Pb$_{2}$NiIr$_{2}$Ti$_{3}$Si in #38 was studied in DFT (LDA), where its density of states within about 0.2 eV of the Fermi level equals 0.719 states/eV per atom.

Within DFT (LDA), AgZr$_{2}$ in #65 (on the lattice of Ti2Ag) is found to have a density of states within about 0.2 eV of the Fermi level of 1.309 states/eV per atom.

Cr$_{2}$Hf$_{3}$C$_{4}$N in #160 was studied in hybrid DFT (HSE06) (remark: doubtful: the result may owe much to the strain of another method's geometry), where its density of states within about 0.2 eV of the Fermi level equals 0.131 states/eV per atom and its spin polarisation near the Fermi level equals 33.60 %.

Within DFT (r2SCAN), Pt5CuP in P4/mmm is found to have a density of states within about 0.2 eV of the Fermi level of 0.735 states/eV per atom, a shear modulus (Hill average) of 71.65 GPa, a Young's modulus (Hill average) of 195.2 GPa, an elastic constant C11 of 314.6 GPa, an elastic constant C12 of 226.6 GPa and an elastic constant C13 of 181.4 GPa.

Within DFT (r2SCAN), Al$_{2}$Mn$_{2}$Si in #164 is found to have a density of states within about 0.2 eV of the Fermi level of 0.534 states/eV per atom, a spin polarisation near the Fermi level of -52.16 %, a shear modulus (Hill average) of 59.42 GPa, a Young's modulus (Hill average) of 152.4 GPa, an elastic constant C11 of 200.7 GPa and an elastic constant C12 of 118.3 GPa.

CuBaTe$_{2}$ in #129 (+0.5% biaxial strain in the (001) plane) was studied in hybrid DFT (HSE06), where its density of states within about 0.2 eV of the Fermi level equals 0.177 states/eV per atom.

AlMn$_{5}$Si$_{4}$ in #123 was studied in DFT (r2SCAN), where its density of states within about 0.2 eV of the Fermi level equals 0.422 states/eV per atom and its largest spin moment on one atom equals 2.673 μB.

InCuAu$_{2}$ in #119 was studied in HISS, where its density of states within about 0.2 eV of the Fermi level equals 0.234 states/eV per atom and its mean Fermi velocity equals 12.92 10⁵ m/s.

Within BLYP, AlBSb$_{2}$ in #160 is found to have a density of states within about 0.2 eV of the Fermi level of 0.028 states/eV per atom.

Within DFT (LDA), bct tin in #139 is found to have a density of states within about 0.2 eV of the Fermi level of 0.527 states/eV per atom and a mean Fermi velocity of 15.34 10⁵ m/s.

NiTi$_{4}$Hf$_{2}$Sb in #6 (+1.6% biaxial strain in the (100) plane, other dimensions held) was studied in DFT (PBEsol), where its density of states within about 0.2 eV of the Fermi level equals 1.020 states/eV per atom, its energy relative to the unstrained cell equals 8.042 meV/atom and its mean in-plane stress, positive in tension equals 4.489 GPa.

RuCo4Ag3 in Pmmm (on the lattice of RuCo4Ni3) was studied in DFT (r2SCAN), where its density of states within about 0.2 eV of the Fermi level equals 0.577 states/eV per atom, its spin polarisation near the Fermi level equals -43.50 % and its largest spin moment on one atom equals 1.783 μB.